Calculated properties

bare alpha-Al2O3 (0001), Ti atom (bonded to 4 O, and to 3 O of the surface) of intact adsorbed Ti(OiPr)4, surface coverage 0.73 nm⁻²
functional: r2SCAN on r2SCAN+rVV10 geometries
remark: less sure, as electrons probably drifted into a level that the hole pulls down
Bader atomic charge q(Ti) in the core-hole final state, hole charge counted: 2.04 e
adsorbate Bader electron gain in the core-hole state (overstates charge transfer): 0.50